## Cs4TeSe (P4/mmm)
r²SCAN+rVV10 results
E(VB) − E(VB−1): 0.00 eV

## IrPdZnSn (I-4m2)
r2SCAN meta-GGA results
magnitude of the Zn quadrupole coupling constant: 7.23 MHz
highest zero-field quadrupole resonance frequency of the Zn nuclei: 2.17 MHz
EFG tensor eigenvalue Vzz for Sn: -6.47 ×10²¹ V/m²
ηQ(Sn): 0.00

## Ba3Sr2Mg3 (Immm)
r2SCAN meta-GGA results
volume per atom: 46 Å^3/atom

## La4SnPTe2 (P2/m), Mössbauer hyperfine parameters of 119Sn
r²SCAN+rVV10 results
Sn isomer shift relative to CaSnO3 or SnO2: 2.00 mm/s
nuclear quadrupole splitting of Sn: -0.14 mm/s
EFG tensor eigenvalue Vzz for Sn: 1.66 ×10²¹ V/m²
ηQ(Sn): 0.34

## Ag2CoF5 (Pbam)
r²SCAN+U+rVV10 results
nearest-neighbour bond length d(Co–F): 1.99 Å
nearest-neighbour bond length d(Ag–F): 2.29 Å

## W2Ni21B6 (Fm-3m)
r2SCAN meta-GGA results
mean Bader effective charge QB of W: 0.91 e
mean Bader effective charge QB of Ni: -0.01 e
mean Bader effective charge QB of B: -0.27 e

## Rb4Al2S5 (Pna21)
r²SCAN+rVV10 results
volume per atom: 29 Å^3/atom

## Li2RaGeS4 (I-42m)
r²SCAN+SOC results
magnitude of the valence-band spin splitting: 1 meV
conduction band spin-splitting energy: 0.00 meV

## HfMn6Ge6 (P6/mmm)
r2SCAN meta-GGA results
elastic constant C11: 299 GPa
elastic constant C12: 68.7 GPa
elastic constant C13: 62.6 GPa
elastic constant C33: 338 GPa
elastic constant C44: 81.0 GPa

## cesium cobalt trichloride (P63/mmc)
r²SCAN+U+rVV10 results
B/G ratio: 1.85
P-wave velocity VP: 3.19 km/s
transverse acoustic velocity: 1.79 km/s
mean sound velocity vm: 1.99 km/s
Debye temperature: 199 K
minimum lattice thermal conductivity: 0.42 W/m-K

## ZrNbFe (Amm2)
r2SCAN meta-GGA results
mean Bader effective charge QB of Zr: 1.19 e
mean Bader effective charge QB of Nb: -0.30 e
mean Bader effective charge QB of Fe: -0.90 e

## Y4Pd12Al (Im-3m)
r2SCAN meta-GGA results
ħω_p (intraband, unscreened): 3.27 eV
lowest-energy plasmon: 10.06 eV
solar absorptance of an opaque sample: 44 %
daylight transmission at 10 nm thickness: 17 %
interband ε2 averaged over 800–2500 nm: 25